Formula & Space group & Case & Method & Remark & Result \\
\hline
amorphous SiO2 with 4.1 OH per nm² & - & reaction O-H* + HfCp(NMe2)3 → O-Hf(C5H5)(NMe2)2* + HNMe2 (HfCp(NMe2)3 = (cyclopentadienyl)tris(dimethylamido)hafnium), 1.45 nm² cell & r2SCAN+rVV10 & not checked against measurements; one patch of a glass that a learned potential made; the slab has a lower form & ΔE$_{r}$ for forming the adsorbed products from the non-interacting reactants -1.98 eV; energy of the separated products relative to the separated reactants -1.74 eV; desorption energy of the gaseous by-product 0.24 eV \\
Si(100)-(2×1), with one NH2 and one H on each dimer, and every NH2 on the same side of the row & - & gain peak (mostly the symmetric N-H stretch of NH2 bonded to Si) in the infrared difference spectrum (after less before, reacting groups only, field normal to the surface, 20 cm-1 line width) of the step N-H* + HfCl4 → N-HfCl3* + HCl, 1.2 nm² cell & r2SCAN+rVV10 & the product may have lower forms & harmonic wavenumber 3498 cm⁻¹ \\
B3 AlSb & - & C$_{\mathrm{Al}}$, charge +1 & DFT-PBEsol & - & on-site IFC of C (isotropic) 9.3 eV/Å² \\
5-layer WS$_{2}$ with AbA CaC AcA CaC AbA stacking & - & sites lettered from the bottom, anions in capitals & rev-vdW-DF2 & not checked against measurements & lattice parameter fixed to that of the isolated monolayer 3.170 Å; interlayer binding energy per interface 22.70 meV Å⁻²; potential step ΔV (upper minus lower vacuum) 0.0 mV; 2D polarization P$_{z}$ (+z upward, normal to the layers) 0.000 pC/m \\
the Σ83 (735)[11-2] symmetric tilt grain boundary in rock-salt MgO & - & - & DFT-PBEsol & from thin grains and few k-points, so it can be tenths of an eV off; the two grains' band edges are offset, which narrows the gap & highest occupied level relative to the bulk valence band maximum 0.37 eV; lowest unoccupied level measured from the bulk CBM -1.14 eV \\
tetragonal P42/nmc Hf$_{0.5}$Zr$_{0.5}$O$_{2}$ with Sr substituting 6.25% of the cation sites and charge-compensating vacancies on 3.12% of the O sites & - & clamped to the polar phase's (111) plane at +2% biaxial strain, in its own lowest orientation, one quasi-random Hf15Zr15Sr2O62 cell & DFT-r2SCAN & the same calculation in r2SCAN+rVV10 missed its lab check; the tetragonal cell is distorted, and is tetragonal only on average & ⟨ε^S⟩, static relative permittivity 33.2; strain-clamped static relative permittivity normal to the film, c axis at about 55° to the normal 25.1; smallest principal component of the clamped static dielectric tensor 23.1; intermediate principal clamped static permittivity ε^S 26.8; largest principal static relative permittivity ε^S 49.6 \\
(101)[010] symmetrical tilt grain boundary in C11b MoSi$_{2}$ & - & - & DFT-r2SCAN & not checked against measurements; the cut leaves faces that lie above the crystal's plain ones & separation energy 4.85 J/m^2 \\
antipolar o-HfO$_{2}$ (Pbca) with 6.25% Al cation substitution compensated by 1.56% vacancies on the O sublattice & - & clamped to the polar phase's (111) plane at 0% biaxial strain, in its own lowest orientation, one quasi-random Hf30Al2O63 cell & DFT-PBEsol & not checked against measurements & shortest pseudocubic lattice parameter 4.984 Å; intermediate pseudocubic lattice constant 5.020 Å; longest pseudocubic axis 5.196 Å \\
AlMo$_{3}$ & Pm-3n & fluorine trapped by the molybdenum vacancy, F next to 1 Al and 2 Mo, including the vacancy's formation, F taken from HF with release of H2, removed Mo referred to the pure element & r2SCAN+rVV10 on rescaled r2SCAN geometries & not checked against measurements & E$_{sol}$ (no ZPE) 4.12 eV; ZPE-corrected solution energy (ZPE from r2SCAN) 4.05 eV \\
SiO$_{2}$ on InGaZnO$_{4}$ (both amorphous, model 2) & - & In atom (bonded to 4 O at 2.12 to 2.36 Å and 1 Si at 2.65 Å; 1.9 Å from the defect's centre; 1.1 Å into the amorphous InGaZnO4 from the interface) at an O vacancy (charge 0; 0.4 Å into the amorphous SiO2 from the interface) in a stack & HSE06 ΔSCF & atoms' shifts narrowly missed their lab check; one small model of the interface; includes a wider rearrangement of the stack & In 3d core-level shift relative to the same atom in the defect-free structure -0.22 eV \\
F-doped silicon oxide (SiOF) with 7 at.% F (amorphous Si$_{36}$F$_{8}$O$_{68}$ model) & - & reaction Si-F + H2 → Si-H + HF of one molecule with one Si-F bond, at one 1.59 Å bond picked as typical, with the attacked Si bonded to 1 F and 3 O, and the leaving F to 1 Si & r2SCAN+rVV10 & the glass is a bond-switching model & ZPE(pre-reaction complex) − ZPE(free molecule) − ZPE(empty glass) 0.04 eV; zero-point energy (ZPE) contribution to the transition state energy, referenced to the isolated molecule and the empty glass 0.12 eV; reaction zero-point correction ΔZPE (vs. free gas and empty glass, by-product outgassed) 0.14 eV \\
clean (110) facet of W & - & reaction Hf(NMe2)4 → Hf(NMe2)3* + NMe2* (Hf(NMe2)4 = tetrakis(dimethylamido)hafnium) at a full inhibitor layer of 3-hexyne (bound by hexyne → C6H9* + ½ H2; 3.4 per nm²), less one molecule per cell,, 1.48 nm² cell & rev-vdW-DF2//r2SCAN+rVV10 & not checked against measurements & transition-state level, with the zero of energy at the separated reactants 0.68 eV; activation barrier from the adsorbed state 1.41 eV; shift of the transition-state energy by the inhibitor, inhibited less uninhibited surface, each at its best site 3.68 eV; ΔE$_{r}$ for forming the adsorbed products from the non-interacting reactants 0.03 eV \\
3C-SiC & - & La$_{\mathrm{C}}$, charge +3, La relaxed off the site & DFT-HSE06 & from a small supercell, whose images affect the defect strongly & on-site spring constant k$_{min}$ of lanthanum in the most compliant direction 9.1 eV/Å²; intermediate principal on-site spring constant k$_{mid}$ of lanthanum 22.6 eV/Å²; on-site spring constant k$_{max}$ of lanthanum in the direction of greatest stiffness 31.5 eV/Å² \\
H$_{3}$PO$_{4}$-mediated Si–O bond scission in aqueous Si(OH)$_{3}$-OHf(OH)$_{3}$ (a molecular model of hafnium silicate) & - & 3 further explicit waters, etchant at 1 mol/L, associative path & ωB97M-V/SMD//B3LYP-D4 & this method missed its lab check; the metal has fewer neighbors than in many solids, so may react far more easily than its film; the metal may hold too few waters; forms with a further bridge, which can be much lower, were left out & free energy of activation ΔG$_{act}$ (25 °C, max. rise from reactants or any prior minimum) 63.9 kJ mol⁻¹; log10(k$_{Eyring}$/s⁻¹) per bond at 25 °C with 1 mol/L etchant 1.6 \\
Ti$_{3}$O & P-31c & r2SCAN structure & LAK & - & resistivity–mean free path product for transport along a, constant-λ approximation 49.8 ×10⁻¹⁶ Ω m²; resistivity–mean free path product for transport along c, constant-λ approximation 22.9 ×10⁻¹⁶ Ω m²; ρλ product (constant mean free path, from the direction-averaged conductivity) 35.8 ×10⁻¹⁶ Ω m² \\
amorphous HfO2 with 6.7 OH per nm² & - & reaction [C5H7O2]* + HfCp2Cl2 → Cl* + [C5H7O2]Hf(C5H5)2Cl* (HfCp2Cl2 = dichlorobis(cyclopentadienyl)hafnium) at a full inhibitor layer of acetylacetone (enol) (bound by Hacac + OH* → C5H7O2* + H2O; 3.3 per nm²), 1.19 nm² cell, gas at 10 Pa & transition-state theory on ωB97M-V//r2SCAN+rVV10 & not checked against measurements; from a constrained structure, not a true saddle; one patch of a glass that a learned potential made; with estimated vibrations & Arrhenius activation energy E$_{a}$ with the adsorbed state as initial state, T = 250 °C 2.05 eV; log10 of the rate constant from the adsorbed state in s⁻¹ at 250 °C -6.3; log10 of the backward rate constant (s⁻¹) at 250 °C -0.4; log10(r$_{fwd}$ / s⁻¹) per site at 250 °C, reverse reaction neglected -13.1 \\